Simulation summary

amorphous HfO2 with 6.7 OH per nm², surface Hf atom (bonded to 6 O, and to N of the adsorbate; 3.2 Å below the adsorbate-free surface's top heavy atom) beside intact adsorbed HNMe2, coverage 0.84 per nm² | r²SCAN on r²SCAN+rVV10 geometries (remark: one small patch, and a learned potential made the glass) | net Bader charge of the hafnium atom in the ground state: 2.62 e | q$_{Bader}$(Hf) with the core hole (hole charge included): 2.76 e